Simulation summary

LuAlBr4Cl2 (C2) was studied in rVV10 (remark: doubtful), where its hole mass (harmonic mean over directions) equals 1.518 m_e.

Within HSE, NaGeNO (Pmmn) (remark: doubtful) is found to have a hole mass (harmonic mean over directions) of 0.681 m_e.

Within GGA-PBEsol, LiYPdGe (F-43m) is found to have a hole mass (harmonic mean over directions) of 0.250 m_e, a shear modulus (Hill average) of 42.87 GPa, a Young's modulus (Hill average) of 112.2 GPa, an elastic constant C11 of 135.1 GPa and an elastic constant C12 of 78.49 GPa.

CsKNaAs (P-3m1) was studied in LDA (remark: doubtful), where its hole mass (harmonic mean over directions) equals 1.015 m_e.

ordered Cs0.5K0.5Br (Fm-3m) was studied in GGA-PBEsol, where its hole mass (harmonic mean over directions) equals 1.127 m_e, its shear modulus (Hill average) equals 6.77 GPa, its Young's modulus (Hill average) equals 17.90 GPa, its elastic constant C11 equals 35.28 GPa and its elastic constant C12 equals 7.42 GPa.

Within TM, GeGaAsSe (P3m1) is found to have a hole mass (harmonic mean over directions) of 0.252 m_e.

Within OFR2, InAl2P2Sb (Cm) is found to have a hole mass (harmonic mean over directions) of 0.217 m_e.

Ca2AlGaO5 (Cm) was studied in r²SCAN (remark: doubtful), where its hole mass (harmonic mean over directions) equals 1.327 m_e.

AgAuZnGeSe4 (I-4) was studied in HSE, where its hole mass (harmonic mean over directions) equals 0.209 m_e.

Within AM05, Ca2HgF6 (Immm) (remark: doubtful) is found to have a hole mass (harmonic mean over directions) of 3.186 m_e.

Within r²SCAN, HfPb2GeO8 (Cmmm) is found to have a hole mass (harmonic mean over directions) of 1.898 m_e.

Within r2SCAN+SOC, InB4NP4 (R3m) is found to have a hole mass (harmonic mean over directions) of 0.423 m_e.

ordered InP0.4As0.6 (I-4m2) was studied in r2SCAN+D3(BJ), where its hole mass (harmonic mean over directions) equals 0.095 m_e.

Within r²SCAN, CsRbS (P4_2/mmc) is found to have a hole mass (harmonic mean over directions) of 2.159 m_e.

NaBHfO4 (I-4) was studied in GGA-PBEsol, where its hole mass (harmonic mean over directions) equals 3.175 m_e, its shear modulus (Hill average) equals 28.61 GPa, its Young's modulus (Hill average) equals 72.99 GPa, its elastic constant C11 equals 102.8 GPa and its elastic constant C12 equals 30.36 GPa.

Mg3Se2Te (I-4m2) was studied in SCAN, where its hole mass (harmonic mean over directions) equals 0.769 m_e.

Within r²SCAN, Al4PAs2Sb (R3m) is found to have a hole mass (harmonic mean over directions) of 0.284 m_e.

Al3NP2 (P-4m2) was studied in GGA-PBEsol (remark: doubtful), where its hole mass (harmonic mean over directions) equals 0.347 m_e.

Within r²SCAN, La2PbSnO6 (R-3) is found to have a hole mass (harmonic mean over directions) of 1.688 m_e.

Within LDA, RbSrH2F (P4/mmm) is found to have a hole mass (harmonic mean over directions) of 0.667 m_e, a shear modulus (Hill average) of 17.76 GPa, a Young's modulus (Hill average) of 44.65 GPa, an elastic constant C11 of 57.55 GPa and an elastic constant C12 of 4.99 GPa.

Within vdW-DF2, Cs2NaLiZn2Se4 (C222) is found to have a hole mass (harmonic mean over directions) of 0.606 m_e.

HgSb2Te2Cl2 (C2/m) was studied in r²SCAN (remark: doubtful: two programs disagree under PBEsol), where its hole mass (harmonic mean over directions) equals 2.944 m_e.

Within r2SCAN+D4, K4Na2Li2TeSe3 (Fmm2) (remark: doubtful) is found to have a hole mass (harmonic mean over directions) of 0.907 m_e.

Within AK13, Ba2CaV2O8 (R-3m) (remark: doubtful) is found to have a hole mass (harmonic mean over directions) of 2.773 m_e.

Within WC, K2Ca2AsP (P-4m2) (remark: doubtful) is found to have a hole mass (harmonic mean over directions) of 1.296 m_e.

Na2SnGeI6 (R3) was studied in GGA-PBEsol, where its hole mass (harmonic mean over directions) equals 0.212 m_e, its shear modulus (Hill average) equals 7.36 GPa, its Young's modulus (Hill average) equals 19.54 GPa, its elastic constant C11 equals 26.03 GPa and its elastic constant C12 equals 12.70 GPa.

Within LDA, BaSrBiVO6 (R3) is found to have a hole mass (harmonic mean over directions) of 0.687 m_e.

CaMgBiCl (R-3m) was studied in PBEsol+D3, where its hole mass (harmonic mean over directions) equals 0.291 m_e, its shear modulus (Hill average) equals 22.64 GPa, its Young's modulus (Hill average) equals 57.91 GPa, its elastic constant C11 equals 69.36 GPa and its elastic constant C12 equals 33.78 GPa.

Within GGA-PBEsol, MgZnHfTiN4 (P2/m) (remark: doubtful: two programs disagree under PBEsol) is found to have a hole mass (harmonic mean over directions) of 0.408 m_e.

MgHg2Be2S5 (Imm2) was studied in GGA-PBEsol, where its hole mass (harmonic mean over directions) equals 0.421 m_e.

Within r²SCAN, Na3BiS4 (I-43m) is found to have a hole mass (harmonic mean over directions) of 0.996 m_e.

K4Pt2SeS3 (C2) was studied in r²SCAN (remark: doubtful), where its hole mass (harmonic mean over directions) equals 1.582 m_e.